crystal & space group & functional & distance to the next valence band [eV] \\
\hline
Y2SiO5 & Pnma & r²SCAN & 0.00 \\
Hf3ZrSe8 & R-3m & r2SCAN+rVV10 & 0.00 \\